| Crystal | Space group | System | Functional | Remark | Result |
|---|---|---|---|---|---|
| FeCoNi | P4/mmm | (110)-oriented surface, 5.2 Å film | MEAM (force field) | - | surface energy γ 2.09 J m⁻² |
| PdNiCuIn2 | P3m1 | - | PBEsol | - | heat of formation -0.21 eV atom⁻¹ |
| CaMgCo3O8 | Cm | - | SevenNet-0 (machine-learned potential) | - | cell volume per atom 10.8 Å^3/atom |
| Cd2Hg2Zn4SeS7 | Pm | - | HSE06 | - | computed VBM–CBM gap 1.80 eV |
| MgCd2HgS4 | Pm | neutral Mg_{Cd} (site 1 of 2), 32-atom cell, from the pure elements | PBEsol | - | ΔE_f -1.56 eV |
| TiNi3Al4 | I4/mmm | - | SevenNet-0 (machine-learned potential) | - | C44 59.31 GPa; VRH Poisson's ratio 0.374; polycrystalline longitudinal elastic wave velocity v_l 6.329 km/s; transverse wave speed c_T in a polycrystalline solid 2.842 km/s; Debye temperature from elastic constants 404.3 K |
| PdAsS | P213 | Te_{S}, 1 in 8 | mBEEF | - | N(E) within ~0.4 eV of E_F 0.408 states/eV per atom |
| ZrNiGe | P4/nmm | - | r2SCAN | - | N(E) within ~0.4 eV of E_F 0.541 states/eV per atom |
| PtPdSi | Amm2 | (010) surface, 3.7 Å film | PBEsol | - | surface energy γ 2.01 J m⁻² |
| CoPt3Ni3 | Imm2 | - | EAM (force field) | - | lowest zone-center optical phonon frequency (negative if imaginary) 45.41 cm⁻¹ |
| CoCu2Al4 | C2/m | (100)-oriented surface, 12.5 Å film | r2SCAN | - | mean nearest-neighbour distance 2.511 Å; distance between the top and bottom atomic planes of the slab 11.38 Å; shortest interatomic distance d_min 2.400 Å |
| PdAu5In2 | Pbam | Zn substituting for In, 12.5% Zn | PBEsol | - | N(E) within ~0.4 eV of E_F 0.357 states/eV per atom |
| Ti2MnRh2CuGa2 | P-4m2 | neutral Mn-on-Ga antisite, 32-atom cell, from the pure elements | r2SCAN | - | ΔE_f 1.11 eV |
| Hf2Zr2N3 | C2/m | (001)-oriented surface, 10.8 Å film | rev-vdW-DF2 | - | WF 3.69 eV |
| MnCuGa | - | (11-20) film, about 8 Å thick, with Ag for the outermost Cu | PBEsol | - | net magnetic moment μ 1.03 Bohr magnetons per atom |
| Au2Al | Pnma | (100)-oriented surface, 13.6 Å film | PBEsol | doubtful | N(E) within ~0.2 eV of E_F 0.275 states/eV per atom |
| CuFeCl3Br | P1 | - | r2SCAN | - | computed widest band gap in the vicinity of the Fermi level 0.892 eV; computed HOMO-LUMO gap 0.892 eV |
| Ni3Au2In2 | R-3m | - | HSEsol | - | computed VBM–CBM gap 0.00 eV |
| Ga3Al2P4Sb | Cm | (010)-oriented surface, 5.9 Å film | HISS | - | computed VBM–CBM gap 1.19 eV |
| La2RhCo3As4 | C222 | Ru_{Co} (5-fold site), 1 in 9 | PBEsol+DMFT | - | max. long-lived d moment (PM state) 0.640 Bohr magnetons; largest instantaneous d-shell moment m_inst 1.530 Bohr magnetons |
| NiSbAs | Pmn21 | (010)-oriented surface, 9.8 Å film | HSE06 | - | computed VBM–CBM gap 0.00 eV |
| V2GaC | R-3m | (11-20)-oriented surface, 4.4 Å film | BLYP | - | WF 3.55 eV |
| Al4GaB7P12 | P3m1 | far pair | optB86b-vdW | - | computed HOMO-LUMO gap 0.195 eV |
| Mg2Cd2SeTe3 | C2 | neutral Va_{Te} (site 1 of 3), 32-atom cell, from the pure elements | r2SCAN+D4 | doubtful: it includes the strain energy of another functional's geometry | ΔE_f 3.37 eV |
| BaCaP2 | P-6m2 | - | PBEsol | doubtful: the gap is so narrow that the bands may be inverted | electron effective mass 0.28 m₀ |
| Ti2Ag3 | P4/nmm | (110)-oriented surface, 7.1 Å film | PBEsol | - | WF 4.44 eV |
| RuCo3 | P-6m2 | neutral Ru vacancy, 36-atom cell | PBEsol | doubtful | total spin moment m_s of the cell 36.66 Bohr magnetons |
| Zr3ZnN | Cmcm | (110)-oriented surface, 6.4 Å film | PBEsol | - | N(E) within ~0.2 eV of E_F 1.199 states/eV per atom |
| NbPd | P4/mmm | (101) surface, 11.5 Å film | PBEsol | - | N(E) within ~0.2 eV of E_F 1.040 states/eV per atom |
| Ac4O4BrCl3 | I4mm | - | MACE-MPA-0 (machine-learned potential) | - | transverse wave speed c_T in a polycrystalline solid 1.952 km/s; Debye temperature from elastic constants 231.0 K |
| LiAlPb2O6 | R3 | neutral O_{i}, 40-atom cell, from the pure elements | LAK | doubtful: it includes the strain energy of another functional's geometry | ΔE_f 1.79 eV |
| AgCuS6 | C2/m | two-dimensional structure, 1 layer | r2SCAN+D4 | - | WF 5.19 eV |